First-principles data

Within HSE06 on r2SCAN geometries, an O atom (bonded to 1 In, 1 Ga and 1 Zn at 1.84 to 2.09 Å) in underdense amorphous InGaZnO4 of density 5.24 g/cm³ (defect-free, quenched sample 5) (remark: such values missed their lab check; a learned potential made the glass) is found to have a ¹⁷O quadrupolar coupling constant C_Q of 3.99 MHz.